Calculated properties

| Compound | Case | Functional | Remark | Cation sublattice layer spacing L1–L2 (L1 at the positive face of the polarization P) [Å] | Cation sublattice layer spacing L2–L3 (L1 at the positive face of the polarization P) [Å] |
|---|---|---|---|---|---|
| free-standing (101) slab of polar orthorhombic (Pca21) HfO₂ with 8 cation layers | polar axis c, with 3 × (O added as a peroxide) on each face per 36 Å² cell | r2SCAN+rVV10 | not checked against measurements | 1.677 | 2.049 |